Calculations on Li$_4$SnO$_4$ (C2/m) with DFT-PBEsol yield a ΔH$_f$ of -1.9 eV per atom.

Calculations on KAg$_2$PS$_4$ (I$\bar{4}$2m) with r2SCAN+rVV10 yield a magnetic moment of 0.0 Bohr magnetons per atom.

Calculations on Ca$_2$(CN$_2$)Te (C2/m) with DFT-r2SCAN yield a mass per unit volume of 3.34 g/cm^3, an energy relative to competing phases of 42 meV per atom and a cohesive energy (E$_{coh}$) of 5.22 eV per atom.

Calculations on LiBeN (R3m) with PBEsol, harmonic yield a lowest zone-centre optic phonon wavenumber calculated with PBEsol (negative when imaginary) of 443 cm⁻¹, a PBEsol maximum zone-center phonon frequency without the nonanalytic term of 862 cm⁻¹, a lowest cell-doubling zone-boundary phonon frequency from PBEsol (imaginary frequencies given as negative) of 172 cm⁻¹, a PBEsol frequency of the most unstable phonon mode (negative, or 0 if no mode is unstable) of 0 cm⁻¹, a maximum lattice vibrational frequency at the PBEsol level of 1048 cm⁻¹ and a mean vibrational frequency calculated with the PBEsol functional of 556 cm⁻¹.